Calculated properties

crystal	system	method	average Er-O bond distance [Å]	average Er-N bond distance [Å]	shortest H···H contact between neighboring molecules [Å]	shortest intermolecular O···H distance [Å]	shortest C···C contact between neighboring molecules [Å]
solid Er(C14H26NO2)3 (C14H26NO2 has SMILES COCCN=C(C=C([O-])C(C)(C)C)C(C)(C)C)	molecular crystal, space group P21/c, 4 formula units per primitive cell	rev-vdW-DF2	2.295	2.420	2.08	2.46	3.31